Computed values

harmonic transition-state theory on r2SCAN+rVV10//rev-vdW-DF2 gives Ta(C2H5)Br4* → TaBr4* + C2H5* on Al-terminated Al3Ta(110) (remark: the same calculation in rev-vdW-DF2 missed its lab check on barriers; the barrier may be too low, as DFT didn't follow the whole path) a log10 of the forward rate constant in s⁻¹ (200 °C) of 8.1, a log10 of the forward rate constant in s⁻¹ (300 °C) of 8.9, a log10 of the forward rate constant in s⁻¹ (400 °C) of 9.5 and a log10 of the backward rate constant in s⁻¹ (300 °C, per site at unit coverages) of 0.6. harmonic transition-state theory on rev-vdW-DF2 predicts that the Mo(110) surface reaction step Al(CH3)2(s) + MoOCl4(s) → Al(CH3)2Cl(s) + MoOCl3(s), with (s) denoting an adsorbed surface species (remark: this method missed its lab check on barriers; the path may rise further; only an estimate, as no saddle converged; further bonds break past the saddle) has a log10 of the forward rate constant in s⁻¹ (200 °C, per site at unit coverages) of 7.9, a log10 of the forward rate constant in s⁻¹ (300 °C, per site at unit coverages) of 8.6, a log10 of the forward rate constant in s⁻¹ (400 °C, per site at unit coverages) of 9.1 and a log10 of the backward rate constant in s⁻¹ (300 °C, per site at unit coverages) of 4.2. harmonic transition-state theory on r2SCAN+rVV10//rev-vdW-DF2 predicts that RuCl2(CO)3* + AlH2* -> RuCl(CO)3* + AlH2Cl* on Al-terminated RuAl (100) (remark: the same calculation in rev-vdW-DF2 missed its lab check on barriers; only an estimate, as no saddle converged) has a log10 of the forward rate constant in s⁻¹ (200 °C, per site at unit coverages) of 5.7, a log10 of the forward rate constant in s⁻¹ (300 °C, per site at unit coverages) of 7.0, a log10 of the forward rate constant in s⁻¹ (400 °C, per site at unit coverages) of 7.9 and a log10 of the backward rate constant in s⁻¹ (300 °C, per site at unit coverages) of -2.6. harmonic transition-state theory on RPBE//rev-vdW-DF2 predicts that the dissociation of adsorbed CH3C(CH)OH into adsorbed CH2C(CH)OH and H on Ru(0001) has a log10 of the forward rate constant in s⁻¹ (200 °C) of 7.1, a log10 of the forward rate constant in s⁻¹ (300 °C) of 8.2, a log10 of the forward rate constant in s⁻¹ (400 °C) of 9.0 and a log10 of the backward rate constant in s⁻¹ (300 °C, per site at unit coverages) of 6.4. harmonic transition-state theory on r2SCAN+rVV10//rev-vdW-DF2 gives conversion of the ring species cyclo[CCCH2CCHCHCHCH]* to cyclo[CCCH2CCCHCHCH]* with release of H* onto Al/Ir-terminated IrAl(110) (remark: the same calculation in rev-vdW-DF2 missed its lab check on barriers) a log10 of the forward rate constant in s⁻¹ (200 °C) of 5.4, a log10 of the forward rate constant in s⁻¹ (300 °C) of 6.8, a log10 of the forward rate constant in s⁻¹ (400 °C) of 7.9 and a log10 of the backward rate constant in s⁻¹ (300 °C, per site at unit coverages) of -1.0. harmonic transition-state theory on RPBE//rev-vdW-DF2 gives decomposition of adsorbed Al(CH2CHCH2)(C2H5)2 to adsorbed Al(C2H5)2 and adsorbed CH2CHCH2 on Al/Ni-terminated NiAl(110) (remark: the reactant is unbound in this method, so this means little) a log10 of the forward rate constant in s⁻¹ (200 °C) of 12.9, a log10 of the forward rate constant in s⁻¹ (300 °C) of 12.9 and a log10 of the forward rate constant in s⁻¹ (400 °C) of 13.0. harmonic transition-state theory on r2SCAN+rVV10//rev-vdW-DF2 predicts that bond cleavage in adsorbed (CH3)3CNH2 yielding (CH3)3CNH* + H* on the Mo/Si termination of tetragonal MoSi2(110) (remark: the same calculation in rev-vdW-DF2 missed its lab check on barriers) has a log10 of the forward rate constant in s⁻¹ (200 °C) of -0.8, a log10 of the forward rate constant in s⁻¹ (300 °C) of 1.5, a log10 of the forward rate constant in s⁻¹ (400 °C) of 3.2, a log10 of the backward rate constant in s⁻¹ (300 °C, per site at unit coverages) of 2.0 and a log10 of the reaction probability per collision from the gas (300 °C) of -3.8. harmonic transition-state theory on rev-vdW-DF2 gives the reaction SiHI2* → SiHI* + I* on Si-terminated Mo3Si(110) (remark: this method missed its lab check on barriers) a log10 of the forward rate constant in s⁻¹ (200 °C) of 10.7, a log10 of the forward rate constant in s⁻¹ (300 °C) of 11.1, a log10 of the forward rate constant in s⁻¹ (400 °C) of 11.3 and a log10 of the backward rate constant in s⁻¹ (300 °C, per site at unit coverages) of 10.5.